SrSi4O9 in P321 / r2SCAN / shear modulus G 71 GPa / Young's modulus E 179 GPa
NiPdSi2 in Pmc2_1 / r2SCAN+rVV10 / hyperbolic bandwidth 0.00 eV / CIELAB chroma C*ab 1 / CIE 1976 lightness (L*) 75 / a* -1 / b* -1 / lowest plasma energy Ep over electric-field directions 4.29 eV
FeSiB in Cmcm / r2SCAN / ratio of the second-largest to the largest principal plasma energy 0.96 / integrated solar absorptance A_sol of an optically flat surface 46 % / visible light transmission (VLT) at 10 nm film thickness 29 % / plasmonic FOM (−Re ε/Im ε) at 633 nm 0.00 / reflectance at 633 nm 45 % / polarization contrast in reflectance at 633 nm 5 points
ottemannite ditin trisulfide, temperature: 600, bands: hse06, doping: 19 / r2SCAN's bands fitted to HSE06's (with spin-orbit coupling) / band gap Eg used in the calculation (HSE06 including spin–orbit interaction, overlap counted as negative) 1.05 eV